| crystal | system | theory | remark | net Rh growth per cycle (100 °C) [atoms/nm²] | net Rh growth per cycle (200 °C) [atoms/nm²] |
|---|---|---|---|---|---|
| Rh(111) surface under thermal ALD of Rh with Rh(CH2CHCH2)(CO)2, CH3CH2I and H2 supplied in turn | doses: 10 Pa for 2 s then 100 Pa for 10 s then 100 Pa for 10 s, with 5 s purges | a mean-field microkinetic model on optB88-vdW//rev-vdW-DF2 (worse than guessing on published processes) | this model missed its lab check; the model has no sink for the precursor's carbon, so any that stays limits growth; self-limited growth | 0.94 | 4.2 |